Compound & Case & Theory & Result \\
\hline
chalcopyrite cadmium silicon diarsenide & - & LDA & mean electron effective mass 0.04 electron masses \\
GdLa$_{2}$O$_{3}$ & (10-10) film, approximately 9 Å thick, indexed in the ordered unit cell, with Y on the outermost La sites & HSEsol & net magnetic moment 1.19 μB per atom \\